We ran MS2 on Mg2Pb4S5Se [P3m1, trigonal] and found that its calculated minimum direct band gap is 1.698 eV.

When vacancy-ordered double perovskite Cs2SnBr6 [Fm-3m] is calculated with GGA-PBE, the calculated minimum direct band gap is 1.207 eV.

When Mg4SSeTe2 [R3m, rhombohedral] is calculated with GGA-PBEsol, the calculated minimum direct band gap is 1.486 eV.

We ran GW (G₀W₀@PBE) on Al4Te2SeS [P3m1, trigonal] (on the lattice of Ga4Te2SeS) and found that its calculated minimum direct band gap is 1.693 eV.

When CdHg2ZnTe4 [Pmm2, orthorhombic] (+1.2% uniaxial strain along [001]) is calculated with LAK, the calculated minimum direct band gap is 0.411 eV.

When Y2GaAlN4 [P3m1, trigonal] (at 3 GPa) is calculated with r²SCAN+rVV10, the calculated minimum direct band gap is 2.028 eV.

We ran HSE06@PBE on hexagonal La2O2S [P-3m1] (+1.2% biaxial strain in the (10-10) plane) and found that its calculated minimum direct band gap is 4.721 eV.

When rock salt BaSe [Fm-3m, cubic] (-0.75% biaxial strain in the (001) plane) is calculated with HSE06@PBE, the calculated minimum direct band gap is 2.929 eV. When unstrained BaSe (NaCl structure, Fm-3m) is measured, the smallest direct gap is 3.66 eV (2 K, at X).

When InGa2AlP4 [Cm, monoclinic] (+2% biaxial strain in the (010) plane) is calculated with HSE06@PBE, the calculated minimum direct band gap is 1.841 eV.

We ran AM05 on a freestanding sheet of Hf3Se5S (+2.4% biaxial strain in its plane) and found that its calculated minimum direct band gap is 1.566 eV.

When TiO2 [P6422, hexagonal] (-3% biaxial strain in the (0001) plane) is calculated with MS2, the calculated minimum direct band gap is 3.902 eV. When unstrained TiO2 (anatase, I41/amd) is measured, the smallest direct gap is 3.5 eV.

When HfSiC2 [P3m1] is calculated with r²SCAN, the calculated minimum direct band gap is 1.174 eV.